First-principles data

LiMn3S4F2 [P-3m1] by r2SCAN+rVV10 -> nearest neighbours (Mn–F) 2.17 Å, nearest neighbours (Mn–S) 2.35 Å, nearest neighbours (Li–S) 2.58 Å
CaMg2AsP [P3m1] by DFT-r2SCAN -> nearest neighbours (Mg–P) 2.59 Å, nearest neighbours (Mg–As) 2.62 Å, nearest neighbours (Ca–P) 3.04 Å
Y4HfIn5 [P4/mmm] by DFT-r2SCAN -> nearest neighbours (In–In) 3.07 Å, nearest neighbours (Hf–In) 3.08 Å, nearest neighbours (Y–In) 3.24 Å
Mo2NiRh9 [P-1] by DFT-r2SCAN -> nearest neighbours (Mo–Rh) 2.60 Å, nearest neighbours (Mo–Ni) 2.62 Å, nearest neighbours (Rh–Rh) 2.65 Å
CaSi6N8 [Imm2] by DFT-r2SCAN -> nearest neighbours (Si–N) 1.68 Å, nearest neighbours (Ca–N) 2.39 Å
Ca2Co12As7 [P-6] by DFT-r2SCAN -> nearest neighbours (Co–As) 2.23 Å, nearest neighbours (Ca–As) 2.90 Å
Ag2Al3 [P1] by DFT-r2SCAN -> nearest neighbours (Ag–Al) 2.79 Å, nearest neighbours (Al–Al) 2.83 Å
C13H16AgBrN2 [P-1] by r2SCAN+rVV10 -> nearest neighbours (C–H) 1.07 Å, nearest neighbours (C–C) 1.35 Å, nearest neighbours (C–N) 1.35 Å, nearest neighbours (Ag–C) 2.08 Å, nearest neighbours (Ag–Br) 2.54 Å
quaternary Heusler VCoRuSi by DFT-r2SCAN -> nearest neighbours (Co–Si) 2.51 Å, nearest neighbours (V–Co) 2.51 Å, nearest neighbours (V–Ru) 2.51 Å
VFeAl12 [Amm2] by DFT-r2SCAN -> nearest neighbours (Fe–Al) 2.40 Å, nearest neighbours (V–Al) 2.50 Å
Sr5Pa3O12 [P-62m] by DFT-r2SCAN -> nearest neighbours (Pa–O) 2.14 Å, nearest neighbours (Sr–O) 2.46 Å
C24H12B2N4S4 [P-1] by r2SCAN+rVV10 -> nearest neighbours (C–H) 1.08 Å, nearest neighbours (C–N) 1.16 Å, nearest neighbours (C–C) 1.35 Å, nearest neighbours (B–B) 1.67 Å, nearest neighbours (C–S) 1.75 Å
Ca3Pd2P4 [C2/m] by DFT-r2SCAN -> nearest neighbours (P–P) 2.23 Å, nearest neighbours (Pd–P) 2.31 Å, nearest neighbours (Ca–P) 3.05 Å
C14H21N3OS [P-1] by r2SCAN+rVV10 -> nearest neighbours (H–N) 1.01 Å, nearest neighbours (C–H) 1.08 Å, nearest neighbours (C–O) 1.23 Å, nearest neighbours (C–N) 1.33 Å, nearest neighbours (C–C) 1.39 Å, nearest neighbours (C–S) 1.70 Å
Ca3AgZn3 [C2/m] by DFT-r2SCAN -> nearest neighbours (Zn–Zn) 2.55 Å, nearest neighbours (Ag–Zn) 2.62 Å, nearest neighbours (Ca–Zn) 3.13 Å
Ba2LuCmO6 [Fm-3m] by DFT-r2SCAN -> nearest neighbours (Cm–O) 2.15 Å, nearest neighbours (Lu–O) 2.17 Å, nearest neighbours (Ba–O) 3.05 Å